DFT results

* wurtzite AlN (space group P63mc), S on N's site next to Ti on Al's site, charge 0, spin 1, about C3v symmetry, nucleus: N with 3 Al at 1.84 to 1.86 Å and 1 Ti at 2.04 Å, 2.04 Å from the atom with the most spin, mean of 3 alike: HSE06 isotropic part of the nitrogen-14 hyperfine tensor -1.80 MHz, dipolar hyperfine coupling T of ¹⁴N (A∥ = A_iso + 2T) 0.84 MHz, e²Qq/h (¹⁴N) -0.90 MHz, quadrupole asymmetry parameter 0.44, spin-up minus spin-down electron count in the atom's Voronoi cell 0.039 electrons, s-projected spin magnetization within the atom's PAW sphere -0.001 electrons
* gallium nitride (GaN), Sn(Ga)–Li(Ga) pair, charge 0, spin 1/2, about C1 symmetry, nucleus: N with 3 Ga at 1.94 to 1.95 Å and 1 Li at 2.34 Å, with the most spin: r²SCAN on HSE06 geometries (remark: in a test radical the isotropic part was over 25% off the all-electron value) isotropic part of the nitrogen-14 hyperfine tensor 48.7 MHz, dipolar hyperfine coupling T of ¹⁴N (A∥ = A_iso + 2T) 33.4 MHz
* h-BN, O(N)–B(N) pair, at the measured lattice, charge 0, spin 1/2, about C1 symmetry, nucleus: N with 3 B at 1.44 to 1.45 Å, 3.27 Å from the atom with the most spin, the lower in isotropic coupling's size of 2 such: DD-PBE0 on HSE06 geometries isotropic part of the nitrogen-14 hyperfine tensor 3.12 MHz, dipolar hyperfine coupling T of ¹⁴N (A∥ = A_iso + 2T) 0.78 MHz, e²Qq/h (¹⁴N) -0.13 MHz, spin-up minus spin-down electron count in the atom's Voronoi cell 0.016 electrons